{"compound": "Si-substituted InAlP2 (P-4m2, 12.5% of the In sublattice, dopant concentration 1.4×10²¹ cm⁻³)", "system": "ordered alloy phase, periodic dopants in the neutral charge state, lattice vectors of the r2SCAN-relaxed undoped host", "method": "DFT-r2SCAN", "remark": "not checked against measurements", "(EF − E_CBM)_SOC − (EF − E_CBM)_noSOC for the rigid-band pristine host with the same number of electrons [eV]": 0.023}
{"compound": "the reaction CH3CH2I* → CH2CH2I* + H* on Ru(0001) precovered with 2.0 CH2CHCHCH2 per nm²", "system": "1.02 nm² cell", "method": "RPBE//rev-vdW-DF2", "remark": "the saddle is mainly another motion than the bond's breaking; the clean surface's value is doubtful; further bonds break past the saddle; the top lies below the separated reactants or products", "transition-state energy relative to that on the clean surface, both referenced to the gas phase [eV]": 0.33}